Calculated properties

Formula & Case & Functional & Remark & Result \\
\hline
gas-phase reaction TeMe(tBu) → TeMe + tBu & - & a collision-limit estimate on PBE0-D3(BJ) & not checked against measurements; spin-orbit coupling is treated only roughly & upper bound on log10(k∞/s⁻¹) at 200 °C -1.1; upper bound on log10(k∞/s⁻¹) at 300 °C 2.4; upper bound on log10(k∞/s⁻¹) at 400 °C 4.9 \\
the gas-phase reaction ZnMe(OH) → Zn(OH) + Me & - & a collision-limit estimate on ωB97M-V//PBE0-D3(BJ) & not checked against measurements & upper bound on log10(k∞/s⁻¹) at 200 °C -17.9; upper bound on log10(k∞/s⁻¹) at 300 °C -11.8; upper bound on log10(k∞/s⁻¹) at 400 °C -7.4 \\
gas-phase reaction Zr(SiH3)Cl3 → Zr(SiH3)Cl2 + Cl & - & a collision-limit estimate on PBE0-D3(BJ) & not checked against measurements & upper bound on log10(k∞/s⁻¹) at 200 °C -36.9; upper bound on log10(k∞/s⁻¹) at 300 °C -27.4; upper bound on log10(k∞/s⁻¹) at 400 °C -20.7 \\
gas-phase reaction NiCl2(PMe3)2 → NiCl2(PMe3) + PMe3 & - & a collision-limit estimate on ωB97M(2)//PBE0-D3(BJ) & not checked against measurements; far from the other functionals; a ground state's spin is unsure & upper bound on log10(k∞/s⁻¹) at 200 °C -3.5; upper bound on log10(k∞/s⁻¹) at 300 °C 0.7; upper bound on log10(k∞/s⁻¹) at 400 °C 3.6 \\
the gas-phase reaction PCl2(NMe2) → PCl2 + NMe2 & - & a collision-limit estimate on ωB97M(2)//PBE0-D3(BJ) & not checked against measurements & upper bound on log10(k∞/s⁻¹) at 200 °C -15.1; upper bound on log10(k∞/s⁻¹) at 300 °C -9.1; upper bound on log10(k∞/s⁻¹) at 400 °C -4.9 \\
gas-phase reaction WF5Cl → WF4Cl + F & - & a collision-limit estimate on r2SCAN-D4//PBE0-D3(BJ) & not checked against measurements & upper bound on log10(k∞/s⁻¹) at 200 °C -35.6; upper bound on log10(k∞/s⁻¹) at 300 °C -26.2; upper bound on log10(k∞/s⁻¹) at 400 °C -19.7 \\
gas-phase reaction MoCl5(OtBu) → MoCl5 + OtBu & - & a collision-limit estimate on ωB97M(2)//PBE0-D3(BJ) & not checked against measurements & upper bound on log10(k∞/s⁻¹) at 200 °C -5.1; upper bound on log10(k∞/s⁻¹) at 300 °C -0.8; upper bound on log10(k∞/s⁻¹) at 400 °C 2.3 \\
gas-phase reaction Hf(MeCp)(NH2)3 → Hf(MeCp)(NH2)2 + NH2 & - & a collision-limit estimate on CCSD(T)//PBE0-D3(BJ) & not checked against measurements & upper bound on log10(k∞/s⁻¹) at 200 °C -28.0; upper bound on log10(k∞/s⁻¹) at 300 °C -19.9; upper bound on log10(k∞/s⁻¹) at 400 °C -14.2 \\
gas-phase reaction WCl4(NMe2)2 → WCl4(NMe2) + NMe2 & - & a collision-limit estimate on ωB97M(2)//PBE0-D3(BJ) & not checked against measurements & upper bound on log10(k∞/s⁻¹) at 200 °C -4.8; upper bound on log10(k∞/s⁻¹) at 300 °C -0.4; upper bound on log10(k∞/s⁻¹) at 400 °C 2.6 \\
gas-phase reaction ZrH2 → ZrH + H & - & a collision-limit estimate on PBE0-D3(BJ) & not checked against measurements; a ground state's spin is unsure; spin-orbit coupling is treated only roughly & upper bound on log10(k∞/s⁻¹) at 200 °C -15.7; upper bound on log10(k∞/s⁻¹) at 300 °C -10.3; upper bound on log10(k∞/s⁻¹) at 400 °C -6.4 \\
gas-phase reaction SiMeF3 → SiF3 + Me & - & a collision-limit estimate on CCSD(T)//PBE0-D3(BJ) & not checked against measurements & upper bound on log10(k∞/s⁻¹) at 200 °C -28.5; upper bound on log10(k∞/s⁻¹) at 300 °C -20.3; upper bound on log10(k∞/s⁻¹) at 400 °C -14.6 \\
gas-phase reaction Hf(NMe2)(OH)3 → Hf(OH)3 + NMe2 & - & a collision-limit estimate on ωB97M-V//PBE0-D3(BJ) & not checked against measurements & upper bound on log10(k∞/s⁻¹) at 200 °C -22.8; upper bound on log10(k∞/s⁻¹) at 300 °C -15.6; upper bound on log10(k∞/s⁻¹) at 400 °C -10.5 \\
gas-phase reaction Sn(NMe2)3 → Sn(NMe2)2 + NMe2 & - & a collision-limit estimate on ωB97M-V//PBE0-D3(BJ) & not checked against measurements; at the collision or kT/h limit & upper bound on log10(k∞/s⁻¹) at 400 °C 13.1 \\
gas-phase reaction ScCl3(PMe3) → ScCl3 + PMe3 & - & a collision-limit estimate on ωB97M-V//PBE0-D3(BJ) & not checked against measurements & upper bound on log10(k∞/s⁻¹) at 200 °C 1.9; upper bound on log10(k∞/s⁻¹) at 300 °C 4.7; upper bound on log10(k∞/s⁻¹) at 400 °C 6.8 \\
gas-phase reaction Mo(CO)5(N2) → Mo(CO)4(N2) + CO & - & a collision-limit estimate on r2SCAN-D4//PBE0-D3(BJ) & not checked against measurements & upper bound on log10(k∞/s⁻¹) at 200 °C 0.3; upper bound on log10(k∞/s⁻¹) at 300 °C 3.4; upper bound on log10(k∞/s⁻¹) at 400 °C 5.7 \\
the gas-phase reaction Bi(OH)3 → Bi(OH)2 + OH & - & a collision-limit estimate on ωB97M-V//PBE0-D3(BJ) & not checked against measurements & upper bound on log10(k∞/s⁻¹) at 200 °C -17.7; upper bound on log10(k∞/s⁻¹) at 300 °C -11.5; upper bound on log10(k∞/s⁻¹) at 400 °C -7.1 \\
the gas-phase reaction PMe2(CF3) → PMe2 + CF3 & - & a collision-limit estimate on ωB97M(2)//PBE0-D3(BJ) & not checked against measurements & upper bound on log10(k∞/s⁻¹) at 200 °C -16.4; upper bound on log10(k∞/s⁻¹) at 300 °C -10.2; upper bound on log10(k∞/s⁻¹) at 400 °C -5.8 \\
gas-phase reaction TeMe(NiPr2) → TeMe + NiPr2 & - & a collision-limit estimate on ωB97M-V//PBE0-D3(BJ) & not checked against measurements; spin-orbit coupling is treated only roughly & upper bound on log10(k∞/s⁻¹) at 200 °C 1.3; upper bound on log10(k∞/s⁻¹) at 300 °C 4.4; upper bound on log10(k∞/s⁻¹) at 400 °C 6.6 \\
the gas-phase reaction Ru(C6H6)(dmbd) → Ru(dmbd) + C6H6 & dmbd: 2,3-dimethylbutadiene & a collision-limit estimate on ωB97M(2)//PBE0-D3(BJ) & not checked against measurements; far from the other functionals & upper bound on log10(k∞/s⁻¹) at 200 °C -19.7; upper bound on log10(k∞/s⁻¹) at 300 °C -12.9; upper bound on log10(k∞/s⁻¹) at 400 °C -8.2 \\
gas-phase reaction Sr(dmp)2 → Sr(dmp) + dmp & dmp: 3-dimethylaminopropyl & a collision-limit estimate on PBE0-D3(BJ) & not checked against measurements & upper bound on log10(k∞/s⁻¹) at 200 °C -4.9; upper bound on log10(k∞/s⁻¹) at 300 °C -0.4; upper bound on log10(k∞/s⁻¹) at 400 °C 2.8 \\
the gas-phase reaction Si(OMe)3(Me-amd) → Si(OMe)3 + Me-amd & Me-amd: N,N'-dimethylacetamidinato & a collision-limit estimate on ωB97M(2)//PBE0-D3(BJ) & not checked against measurements & upper bound on log10(k∞/s⁻¹) at 200 °C -27.5; upper bound on log10(k∞/s⁻¹) at 300 °C -19.1; upper bound on log10(k∞/s⁻¹) at 400 °C -13.2 \\
gas-phase reaction NH2Cl → NH2 + Cl & - & a collision-limit estimate on CCSD(T)//PBE0-D3(BJ) & not checked against measurements & upper bound on log10(k∞/s⁻¹) at 200 °C -10.9; upper bound on log10(k∞/s⁻¹) at 300 °C -6.1; upper bound on log10(k∞/s⁻¹) at 400 °C -2.8 \\
gas-phase reaction Be(OtBu)2 → Be(OtBu) + OtBu & - & a collision-limit estimate on r2SCAN-D4//PBE0-D3(BJ) & not checked against measurements & upper bound on log10(k∞/s⁻¹) at 200 °C -35.0; upper bound on log10(k∞/s⁻¹) at 300 °C -25.6; upper bound on log10(k∞/s⁻¹) at 400 °C -18.9 \\
gas-phase reaction PH2F → PH2 + F & - & a collision-limit estimate on CCSD(T)//PBE0-D3(BJ) & not checked against measurements & upper bound on log10(k∞/s⁻¹) at 200 °C -33.7; upper bound on log10(k∞/s⁻¹) at 300 °C -24.9; upper bound on log10(k∞/s⁻¹) at 400 °C -18.7 \\